Within DFT-PBEsol, the (1 0 0) surface plane of tetragonal Fe₄Co₃Pd [No. 139] (film thickness 5.8 Å) is found to have a WF of 4.84 eV.